Computed values

Task: estimate the rev-vdW-DF2 result for AgBr (silver bromide) (P6_3/mmc).
Answer: E_form -0.3 eV per atom
Experimentally, AgBr (Fm-3m) has a formation enthalpy of -100.4 kJ/mol (298.15 K).

Q: What does r²SCAN give for MnP-type MoAs (Pnma)?
A: The E_form is -0.3 eV per atom.

Q: What does r²SCAN give for LaPt4Hg (Cmmm)?
A: The E_form is -0.7 eV per atom.

Q: What does r2SCAN+U+rVV10 give for Ge2I24Mn13 (P-3)?
A: The E_form is -0.7 eV per atom.

Q: What does r²SCAN give for CrO8Ta2 (Pnma)?
A: The E_form is -2.6 eV per atom.

Task: estimate the r²SCAN result for Co7Ni2 (P-31m).
Answer: E_form 0.0 eV per atom

Q: What does r2SCAN+rVV10 give for FeIn15P16 (I-43m)?
A: The E_form is -0.3 eV per atom.

Task: estimate the r2SCAN+rVV10 result for F2O2Sn3 (Pbcn).
Answer: E_form -1.8 eV per atom

Q: What does r2SCAN+rVV10 give for Br4SSb2 (P1)?
A: The E_form is -0.6 eV per atom.

Q: What does r²SCAN give for Ba2Cu5Si2 (C2/m)?
A: The E_form is -0.1 eV per atom.

Task: estimate the r2SCAN+rVV10 result for F8HfPd (C2/m).
Answer: E_form -2.6 eV per atom

Q: What does r²SCAN give for BMg2Pd6 (P-62m)?
A: The E_form is -0.4 eV per atom.

Task: estimate the r²SCAN result for Mg2As2O7 (magnesium pyroarsenate) (C2/c).
Answer: E_form -2.0 eV per atom

Q: What does r²SCAN give for CoFe9Mn3 (P1)?
A: The E_form is 0.1 eV per atom.

Task: estimate the r²SCAN result for B4Hf2N3Sc3 (P6_3/mmc).
Answer: E_form -1.6 eV per atom

Q: What does r2SCAN+rVV10 give for Br4Cl8K6Pd3 (Amm2)?
A: The E_form is -1.5 eV per atom.

Task: estimate the r2SCAN+rVV10 result for CsMo30P24Sb12 (Pmm2).
Answer: E_form -0.5 eV per atom

Task: estimate the r²SCAN result for IrSiSe (P21/c).
Answer: E_form -0.5 eV per atom

Task: estimate the r2SCAN+rVV10 result for Ge2Mo2NbTe5 (I-42m).
Answer: E_form -0.2 eV per atom

Q: What does r²SCAN give for ScMg7 (P-43m)?
A: The E_form is 0.0 eV per atom.

Q: What does r2SCANh give for Al15As31Ga16Si2 (R3m)?
A: The E_form is -0.5 eV per atom.

Q: What does r²SCAN give for (H3O)Ti2O3(HF)F3·2H2O (P-1)?
A: The E_form is -2.0 eV per atom.

Task: estimate the r2SCAN+rVV10 result for ScZrTe4 (P2/m).
Answer: E_form -1.1 eV per atom

Q: What does r²SCAN give for Cr2MnN3 (P6_322)?
A: The E_form is -0.7 eV per atom.

Q: What does r2SCAN+rVV10 give for As4In4Te5Zn5 (Imm2)?
A: The E_form is -0.5 eV per atom.

Q: What does r2SCAN+rVV10 give for As2GaInTe2Zn2 (Pm)?
A: The E_form is -0.4 eV per atom.

Task: estimate the r²SCAN result for Bi2CaO6 (Pnma).
Answer: E_form -1.5 eV per atom

Q: What does r²SCAN give for Al24Ge4O48SnTc (C2)?
A: The E_form is -2.9 eV per atom.

Task: estimate the r²SCAN result for La2O32Sr29 (I4/mmm).
Answer: E_form -3.0 eV per atom

Q: What does r²SCAN give for K2NiO4Zn (P2/c)?
A: The E_form is -1.3 eV per atom.

Q: What does r2SCAN+rVV10 give for O13Pb5Ti4 (Pmmn)?
A: The E_form is -2.5 eV per atom.

Q: What does r²SCAN give for Mg2BN2Br (P-6m2)?
A: The E_form is -1.2 eV per atom.